First-principles data

When Zr₂HgAl (Amm2, orthorhombic) is calculated with LAK (remark: doubtful: it includes the strain energy of another functional's geometry), the energy relative to the P4/mmm structure is 30.31 meV/atom.
We ran r²SCAN+rVV10 on CsIrS2 (R3m) and found that its hole mass (harmonic mean over directions) is 0.910 m_e.
We ran PET-OMat-S (machine-learned potential) on Fe₅Zn₂Si (Cmmm, orthorhombic) (remark: not the ground state) and found that its shear modulus (Hill average) is 44.33 GPa, its Young's modulus (Hill average) is 120.6 GPa, its highest zone-centre vibration of the computed cell is 344.1 cm⁻¹, its Poisson's ratio (Hill average) is 0.360, its longitudinal speed of sound in a polycrystal is 5.178 km/s and its transverse speed of sound in a polycrystal is 2.419 km/s.
We ran optPBE-vdW on HfTa₂Si₂C₅ (R3m, rhombohedral) (remark: doubtful: the average over energy may be far from the value at the Fermi level itself, and can even change the other way) and found that its density of states within about 0.2 eV of the Fermi level is 0.328 states/eV per atom.
We ran PBEsol on FeTi2S4 (F-43m) (+1.5% biaxial strain in the (111) plane) and found that its volume is 17.4 Å³/atom.
We ran PBEsol on ordered Si₀.₅Ge₀.₅ (Pmma, orthorhombic) and found that its volume is 21.4 Å³/atom.
When Sc6ZrTiO2 (Cm) (on the lattice of Sc6HfZrO2) is calculated with MACE-MPA-0 (machine-learned potential), the bulk modulus is 83 GPa.
We ran HSE06 on BaAs2O6 (C2/c) (-0.75% uniaxial strain along [001]) and found that its volume is 14.3 Å³/atom.
We ran PET-MAD-S 1.6 (machine-learned potential) on Al₅BNP₃As₂ (Pm, monoclinic) (biaxially strained by +2% in the (100) plane) and found that its volume is 18.2 Å³/atom.
We ran PBEsol on Mn₂CoAl₃ (P4/mmm, tetragonal) ((001)-plane biaxial strain: +3%, cell clamped out of plane) and found that its magnetic moment is 0.77 μB/atom.
We ran r²SCAN on Li₂BiSbS₂Cl₄ (Amm2, orthorhombic) and found that its electron effective mass is 0.40 m_e.
When Li2O (anti-fluorite, Fm-3m) is measured, the bulk modulus is 90 GPa. We ran LDA on Li₂O (P4₂/mnm, tetragonal) and found that its bulk modulus is 74 GPa.